DFT results

InAg5F8 (C2/m, no. 12), hole carriers | r2SCAN + SOC (remark: The undoped crystal's own electrons and holes change the coefficient by 10 μV/K or more up to 10¹⁸ per cm³ at 600 K and up to 10²⁰ at 900 K, and the second set's often at heavier doping and lower temperature too. Those values, of which some even have their sign reversed, hang on the gap, and on giving electrons and holes the same relaxation time. r2SCAN usually makes a gap too narrow. HSE06 gives these bands a gap of 2.23 eV; The holes are so heavy that they may hop rather than move in bands, which the calculation assumes) | Seebeck coefficient S at T = 600 K and doping concentration 1e+18 cm⁻³ 364 μV/K | Seebeck coefficient S at T = 600 K and doping concentration 1e+19 cm⁻³ 614 μV/K | Seebeck coefficient S at T = 600 K and doping concentration 1e+20 cm⁻³ 422 μV/K | Seebeck coefficient S at T = 600 K and doping concentration 1e+21 cm⁻³ 226 μV/K